## TiHfLaKO6 in F-43m
SevenNet-l3i5 (machine-learned potential) results
remark: doubtful: the cell and its end members may not have kept one structure
ΔE_mix vs. Fm-3m KLaTi2O6 and Fm-3m KLaHf2O6: 6.052 meV per atom